r2SCAN predicts that interstitial nitrogen at a coherent (101̄1) twin boundary in hexagonal Ru (space group P6₃/mmc) has a Bader charge of N at the lowest-energy site in the fault of -1.06 e, a shortest interatomic distance from N at its lowest-energy position in the fault of 1.908 Å, a Bader charge on N in the bulk-like region far from the fault of -1.13 e, a distance between N and its closest neighboring atom, far from the fault of 1.999 Å and a relaxation volume at a bulk-like site far from the fault plane of 8.0 Å^3.

HSE06 predicts that carbon incorporated on the silicon sublattice neighboring interstitial hydrogen (C_Si–Hᵢ) in α-quartz SiO₂ (space group P3₂21) (charge 0, spin 1/2, about C1 symmetry, nucleus: Si with 4 O at 1.60 to 1.65 Å, 2.67 Å from the atom with the most spin) (remark: this charge is never the stable one; the isotropic part lacks core polarization) has a smallest-magnitude principal value of the ²⁹Si hyperfine tensor of -13.1 MHz, a median-magnitude eigenvalue of A(²⁹Si) of -13.3 MHz and a silicon-29 hyperfine interaction along the principal axis of strongest coupling of -18.9 MHz.

r2SCAN with HSE06 band edges predicts that interstitial silicon (Siᵢ) in baddeleyite (ZrO₂) (remark: a further charge may be stable; a lower state may be missing) has a most positive thermodynamically stable charge state of 4 e and a q_min (lowest stable charge state) of 0.00 e.

PBEsol on HSE06 geometries predicts that interstitial hydrogen neighboring a nitrogen self-interstitial (Hᵢ–Nᵢ) in AlN (+1 charge state, S = 1/2, symmetry close to C1) has a spin population summed over all Al atoms of 0.07 electrons, a spin population summed over all H atoms of 0.01 electrons and a spin population summed over all N atoms of 0.92 electrons.

HSE06 (partly with r2SCAN force constants) + T-matrix and Boltzmann transport predicts that V_O in rhombohedral ZnInGaO₄ (space group R3m) (1×10^20 uncharged defects per cm³ at O positions with 1 Ga and 3 Zn in the first shell, ordered lattice at 300 K, within the RTA) (remark: the same calculation in r2SCAN missed its lab check; the real, disordered material conducts heat much less well; a lower structure may have been missed; this charge state may not be the stable one) has a phonon frequency at 50% cumulative lattice thermal conductivity of 1.4 THz and a cutoff phonon mean free path for 50% accumulation of κ_lat of 210 nm.

r2SCAN+rVV10 + transition-state theory with a kT/h prefactor gives a threefold-coordinated Si atom with one dangling bond and three N neighbours, near the interface between Si₃N₄ and the polar faces of GaN (5.1 Å into the amorphous Si3N4 from interface 2, the N face, (000-1), of GaN against Si3N4, total charge 0, reaction: Si• + NH3 → Si-NH2 + H) (remark: one path at one site in one model; the bonds that change differ from those named; the released atom ends up bonded, not free; a carrier stays in the bands, so the reacting atoms have another charge; not checked against measurements) a log10 of the forward rate constant (s⁻¹) from the ZPE-corrected barrier at 125 °C of 5.7, a log10 of the forward rate constant (s⁻¹) from the ZPE-corrected barrier at 400 °C of 8.9, a log10 of the reverse-reaction rate per second with zero-point vibrational energy correction, 125 °C of 5.9 and a log10 of the reverse-reaction rate per second with zero-point vibrational energy correction, 400 °C of 9.0.

LC-ωPBE-D3(BJ)/SMD//B3LYP-D4 with no outer waters and a literature proton hydration energy gives the dissociation of [Ag(C₆H₅N₃)(H₂O)₃]⁺ into [Ag(C₆H₄N₃)(H₂O)], 2 H₂O and H⁺ in aqueous solution (ligand, in any protonation state: benzotriazole) (remark: the same calculation in ωB97M-V/SMD missed its lab check; the method's mean absolute error on like measurements is 4.1 log units; a structure keeps a stray imaginary mode) an acid dissociation exponent at 25 °C of 2.2.

rev-vdW-DF2 predicts that the reaction RhCp(CO)2* + O* → Rh(cyclo[CCHCHCHCH])(CO)2* + OH* on Rh(111) precovered with 10.2 O per nm² (supercell area of 1.57 nm²) (remark: this method missed its lab check on clean surfaces' barriers; the clean surface's cell may differ in width; it binds differently on the clean surface) has a change in transition-state energy from the clean surface, with both energies relative to the gas of 2.66 eV.

PBEsol on r2SCAN geometries predicts that slip by 1/2[11-1] on (112) in IrAl (space group Pm-3m) (remark: not checked against measurements; the energy rises all the way to the end) has a γ_usf with in-plane atomic positions held fixed and relaxation along the plane normal of 1580 mJ/m².

LDA predicts that Al,Ge-codoped polar orthorhombic (Pca2_1) Hf₀.₅Zr₀.₅O₂ with Al on 12.5% and Ge on 6.25% of the cation sites and compensating vacancies on 3.12% of the O sites (zero external stress, one special quasi-random Hf₁₃Zr₁₃Al₄Ge₂O₆₂ cell, domain-wall-free switching with interchange of the spacer and polar layers) (remark: not checked against measurements; the polar phase is strongly distorted) has an energy of the polarization-reversed state with respect to the starting state, for a fixed dopant arrangement of -29.4 meV per formula unit and a spontaneous polarisation along c, taken as half the switched charge of 38.1 μC/cm2.

r2SCAN gives Al at the coincidence interface of Mo(110) with Ta-terminated WC-type TaN(0001) (substituting for Mo 3.5 Å from the interface plane, one solute atom per 1.05 nm², matched at 15:14 surface cells, rotated by 0.4°, TaN strained by 1.4% and -0.7%) (remark: not checked against measurements; an idealized interface, with no sites tried inside the TaN) a segregation energy relative to a substitutional site in bulk Mo (negative = favorable segregation) of 0.02 eV.

rev-vdW-DF2 predicts that CH2CO adsorbed on Si-terminated CoSi2(111) has a ΔZPE of adsorption of 0.09 eV, a q_ads (Bader) of -1.24 e, an adsorbate-induced work function change, one adsorbate per 1.12 nm² of -0.26 eV and a maximum harmonic vibrational wavenumber of the adsorbate of 3047 cm⁻¹.

PBEsol on r2SCAN+rVV10 geometries gives Sc substituting for Hf at the 180° domain wall on (010) in ferroelectric orthorhombic (Pca2_1) HfO₂ (locally Pbca boundary, tetragonal motif reversed, polar layers not offset, defect with charge -1 at (0, 0, 0) in the paraelectric parent cell, 53 Å² of boundary per defect, boundary motion via O ions crossing the metal-atom plane) (remark: not checked against measurements) a domain-wall motion barrier without the defect, for the same wall area of 0.806 eV.

PBE0-D3(BJ) predicts that gaseous La(mmp)3 (mmp: 1-methoxy-2-methyl-2-propoxo) has a molecular dipole moment of 2.44 D, an E(HOMO) of -6.21 eV, a calculated H-L gap of 5.87 eV, a zero-point energy (ZPE) of 1245.9 kJ mol⁻¹, a standard molar entropy at 298 K of 791 J/(mol K) and an ω of the strongest IR band (harmonic) of 1010 cm⁻¹.

LDA on r2SCAN+rVV10 geometries gives a (2̄01)-oriented freestanding β-Ga₂O₃ (C2/m) film 6 cation layers thick (indexed on a 12.2 × 3.0 × 5.8 Å cell, 2×1 cell, with 1 × (3 O replaced by 2 N) on each face per 45 Å² cell) (remark: not checked against measurements) a surface formation energy (mean of both faces, relative to the crystal and free NH3 and H2O at 0 K) of 2.42 J/m^2, an energy relative to the bulk β (C2/m) phase and free NH3 and H2O at 0 K of 565.5 meV per cation, a reaction energy ΔE of the bare slab with NH₃, giving off H₂O, per 3 O removed and 2 N incorporated (ΔE < 0 favourable) of 3.777 eV and a vacuum-level difference ΔE_vac between the two sides (absolute value) of 0.00 eV.

r2SCAN+rVV10//rev-vdW-DF2 gives the reaction MoO2(NH)Cl* → MoO2(HCl)N* on Mo/N-terminated β-Mo2N(001) (remark: this method puts whole depositions too far uphill; the program warned about an electronic state) a surface reaction energy ΔE, each adsorbate in its own cell of 2.44 eV.

optB88-vdW//rev-vdW-DF2 gives Ta(NH₂)I₂(ads) → Ta(NH)I₂(ads) + H(ads) on ε-TaN(101̄1) (N termination) (remark: the same calculation in rev-vdW-DF2 missed its lab check) an Ea from the adsorbed reactant of 0.75 eV.

rev-vdW-DF2 gives coherently strained Rh on W(110) (remark: the same calculation in r2SCAN+rVV10 missed its lab check on wetting) a formation energy per atom of monolayer 1 relative to the unstrained bulk metal (negative = wetting) of -0.78 eV, an energy per atom to add ML 2, referenced to strain-free bulk metal of 0.52 eV, an energy per atom to add ML 3, referenced to strain-free bulk metal of 0.17 eV, a γ(1 ML/substrate) − γ(bare substrate), with μ_metal = E_bulk of -1.76 J/m^2, an energy released per atom on forming the first monolayer from free gas-phase atoms (positive if exothermic) of 6.89 eV and a ΔE_bury per atom (first ML beneath one substrate layer) of 0.87 eV.

HSE06 predicts that aluminum at a substitutional site neighboring interstitial lithium (Al_Si–Liᵢ) in Si (most stable configuration of each charge state) has a relaxation volume of the defect with charge 0 of 10.6 Å^3, a dE_f/dε for biaxial strain in the (001) plane, tension positive, q = 0 of -82 meV/%, a minimum ∂E_form/∂ε over orientations, uniaxial tension along [110] with lateral relaxation, charge state 0 of -44 meV/% and a highest slope of formation energy vs. tensile strain among defect orientations, uniaxial stress along [110], charge 0 of -32 meV/%.

transition-state theory on optB88-vdW//r2SCAN+rVV10 (no better than guessing on published processes) predicts that the initial uptake of MoO2Cl2 after the inhibitor acetylacetone (enol) (100 Pa; a full layer wherever it stays) on amorphous WO3 with 4.1 OH per nm² (a model of tungsten's native oxide) versus amorphous HfO2 with 6.7 OH per nm² (precursor at 10 Pa) (remark: r2SCAN+rVV10 missed its lab check on sticking probabilities; first steps on ideal surfaces, not a film's selectivity; one patch of a glass that a learned potential made; the limits are for a further step that takes 1 s or no time; this approach missed its lab check on selectivity; uptake on HfO2 is rough; uptake on oxidised W is rough) has a lower-bound log₁₀ uptake-rate ratio, oxidised W/HfO₂, at 250 °C of 5.0 and an upper limit of the base-10 logarithm of the uptake rate on oxidised tungsten relative to HfO₂ at 250 °C of 6.8.

r2SCAN+rVV10 predicts that Al,Y-codoped polar orthorhombic (Pca2_1) Hf₀.₅Zr₀.₅O₂ with Al on 6.25% and Y on 6.25% of the cation sites and compensating vacancies on 3.12% of the O sites (fully relaxed, single Hf₁₄Zr₁₄Al₂Y₂O₆₂ SQS) (remark: not checked against measurements) has an a-axis length of 5.232 Å, a b-axis length of 5.050 Å and a lattice constant c of 5.063 Å.

rev-vdW-DF2 on r2SCAN+rVV10 geometries gives one Ni atom on free-standing monolayer 1H-MoS2 with a 21.8° tilt boundary of pentagons and heptagons, with Mo-Mo bonds (remark: not checked against measurements; assumes that the spin changes freely; leaving the opening costs more) a ΔE‡ for passage through the sheet, relative to the landing site of 1.08 eV.

HSE06 on r2SCAN geometries gives the 30° Shockley partial dislocation in cubic BP (space group F4̄3m) (Burgers vector 1/6⟨112⟩, line along ⟨110⟩, glide plane (111), core structure: shuffle set, without the glide set's core column, dipole array with cores 15 Å apart) (remark: the same calculation in r2SCAN missed its lab check; the structures' cores lie at unlike spacings) a core energy relative to the lowest-energy core structure in r2SCAN, average of the B and P cores of 0.771 eV/Å.

PBEsol on HSE06 geometries predicts that iron incorporated on the gallium sublattice (Fe_Ga) in GaN (charge -1, spin 2, about Cs symmetry, nucleus: Ga with 4 N at 1.90 to 1.96 Å, 3.18 Å from the atom with the most spin, mean of 2 alike) (remark: not a gapped ground state in this method; the isotropic part lacks core polarization) has an isotropic hf interaction constant a of ⁶⁹Ga of 6.58 MHz and an anisotropic part (A∥ − a_iso)/2 of the ⁶⁹Ga hyperfine interaction of 0.56 MHz.

r2SCAN on r2SCAN+rVV10 geometries predicts that a surface Ni atom (bonded to 6 Al and 4 Ni, and to C of the adsorbate; 0.1 Å below the adsorbate-free surface's top heavy atom) beside intact adsorbed HCOOH on clean (110)-oriented NiAl surface (θ = 1.08 nm⁻²) has a Ni Bader charge (ground state) of -1.33 e and a QTAIM charge of Ni in the presence of the core hole, including the hole's charge of -0.69 e.

transition-state theory on ωB97M-V//r2SCAN+rVV10 gives tetrakis(dimethylamido)hafnium adsorbed on a full inhibitor layer of benzotriazole (bound by benzotriazole + NH2* → C6H4N3* + NH3; 3.4 per nm²) on NH₂/NH-terminated amorphous Si₃N₄ (4.3 NH₂/nm², 4.3 NH/nm²) (1.16 nm² supercell, gas pressure 10 Pa) (remark: not checked against measurements; one patch of a glass that a learned potential made; the slab has a lower form; with estimated vibrations) a log10 of the equilibrium fractional coverage by the intact molecule at 250 °C, ignoring reactions of -7.9.

optB88-vdW//rev-vdW-DF2 gives the TiF₃(a) → TiF₂(a) + F(a) step on the C49-TiSi₂(021) slab terminated by Si (bulk cell with a < c < b) (remark: the same calculation in rev-vdW-DF2 missed its lab check; the surface itself rearranges) an Ea from the adsorbed reactant of 0.73 eV.

scalar-relativistic CCSD(T) gives the Ga + Xe system (two neutral atoms in free space) (pair energy minus the sum of the isolated-atom energies, lowest state found) (remark: not checked against measurements) an energy relative to the separated atoms at R = 0.7 Å of 805.2 eV, an energy relative to the separated atoms at R = 0.8 Å of 490.5 eV, an energy relative to the separated atoms at R = 0.9 Å of 301.2 eV, an energy relative to the separated atoms at R = 1 Å of 190.1 eV, an energy relative to the separated atoms at R = 1.1 Å of 124.3 eV and an energy relative to the separated atoms at R = 1.2 Å of 83.81 eV.

HISS predicts that sulfur incorporated on the silicon sublattice (S_Si) in zinc-blende Si₀.₅Ge₀.₅ (chemically ordered alloy, total spin moment of 1 μ_B in the +1 charge state and 0 μ_B in the 0 charge state) (remark: such values missed their lab check) has an E_rel (q = +1, from the q = 0 geometry) of 0.03 eV, a Huang–Rhys factor for lattice relaxation after the charge-state change 0 → +1, evaluated in charge state +1 of 0.93, an energy of the effective phonon mode at charge +1, 1D configuration coordinate for the +1/0 transition of 29 meV, an E_rel (q = 0, from the q = +1 geometry) of 0.03 eV, a Huang–Rhys factor for lattice relaxation after the charge-state change +1 → 0, evaluated in charge state 0 of 0.92 and an energy of the effective phonon mode at charge 0, 1D configuration coordinate for the +1/0 transition of 29 meV.

ωB97M-V//r2SCAN+rVV10 predicts that the HBr/monoclinic HfO₂(1̄11) adsorption system, bare surface (coverage 0.76 per nm², reacted: split into Br (on Hf) and H (on O), 1 Br-H bond opened) (remark: not checked against measurements; other products may be lower) has an adsorption energy of the reacted state relative to the gas-phase molecule (negative if exothermic) of -2.39 eV.

rev-vdW-DF2 predicts that the (102) facet of tetragonal NbAl₃ (space group I4/mmm) (axes: 3.8 × 3.8 × 8.6 Å) (remark: not checked against measurements) has a surface formation energy of 2.37 J/m^2.

CCSD(T)//ωB97X-D3(BJ) predicts that the gas-phase ion-pair formation e⁻ + SiMe2Et → SiMe2⁻ + C2H5⁺ + e⁻ (remark: not checked against measurements) has a thermochemical threshold at 0 K of 10.13 eV.